Computed values

* ScRh3Zn2 [P-3m1]: r²SCAN interband ε2 (3 eV) 14, interband ε2 (5 eV) 9.1
* Ba2AuZn6Ga [C2/m]: r²SCAN interband ε2 (0.5 eV) 62, interband ε2 (0.75 eV) 46, interband ε2 (1 eV) 40, interband ε2 (1.25 eV) 33, interband ε2 (1.5 eV) 32, interband ε2 (2 eV) 21
* Sr2Cu3AgAs4 [P-4m2]: r²SCAN interband ε2 (0.5 eV) 48, interband ε2 (0.75 eV) 27, interband ε2 (1 eV) 16, interband ε2 (1.25 eV) 7.5, interband ε2 (1.5 eV) 5.1, interband ε2 (2 eV) 3.9
* ZrCo4Ag [F-43m]: r²SCAN interband ε2 (0.5 eV) 60, interband ε2 (0.75 eV) 64, interband ε2 (1 eV) 59, interband ε2 (1.25 eV) 29, interband ε2 (1.5 eV) 37, interband ε2 (2 eV) 21
* ZrPd6Si4 [P-6m2]: r²SCAN interband ε2 (3 eV) 15, interband ε2 (5 eV) 8.4
* LaPt5Si2 [Immm]: r²SCAN interband ε2 (3 eV) 12, interband ε2 (5 eV) 7.6
* Ti2PdSi2 [P4/mbm]: r²SCAN interband ε2 (3 eV) 13, interband ε2 (5 eV) 10
* Zr2CuSi2 [C2/m]: r²SCAN interband ε2 (3 eV) 14, interband ε2 (5 eV) 11
* Ba2GeBi5 [I4mm]: r2SCAN+rVV10 interband ε2 (0.5 eV) 51, interband ε2 (0.75 eV) 39, interband ε2 (1 eV) 30, interband ε2 (1.25 eV) 25, interband ε2 (1.5 eV) 24, interband ε2 (2 eV) 22
* Ca2MgRu2 [Immm]: r²SCAN interband ε2 (0.5 eV) 9.7, interband ε2 (0.75 eV) 8.3, interband ε2 (1 eV) 5.5, interband ε2 (1.25 eV) 9.2, interband ε2 (1.5 eV) 17, interband ε2 (2 eV) 25
* LaMgZn2Si2 [P-3m1]: r²SCAN interband ε2 (0.5 eV) 21, interband ε2 (0.75 eV) 19, interband ε2 (1 eV) 18, interband ε2 (1.25 eV) 24, interband ε2 (1.5 eV) 21, interband ε2 (2 eV) 22
* Y4Pd12Si [Im-3m]: r²SCAN interband ε2 (0.5 eV) 30, interband ε2 (0.75 eV) 27, interband ε2 (1 eV) 36, interband ε2 (1.25 eV) 39, interband ε2 (1.5 eV) 22, interband ε2 (2 eV) 24